DFT-r2SCAN predicts that a random solid solution of Ta₂O₄.₆₆₇Se₀.₃₃₃ (C2/c) (remark: The cell didn't keep the structure that is given, since its atoms moved up to 0.9 Å from their sites, so its values are those of a distorted form) has a V/N of 13 Å^3/atom.
DFT-r2SCAN gives anti-bixbyite Ca₃N₂ a V/N of 19 Å^3/atom.
DFT-r2SCAN gives α-Ca(BH₄)₂ (Fddd) a V/N of 9 Å^3/atom.
DFT-r2SCAN gives a random solid solution of Ni₁.₅Co₁.₅B (Pnma) a V/N of 9 Å^3/atom.